crystal & symmetry & case & theory & result \\
\hline
Zr3Ti2Si3 & P63/mcm & neutral Si interstitial, 32-atom cell & LAK & average DOS within approximately ±0.4 eV of the Fermi level 0.509 states/eV per atom \\
Ta2O5 & Cmmm & Mo substituting for Ta, 1 in 8 & DFT-PBEsol & total spin magnetic moment of the cell 1 μ_B \\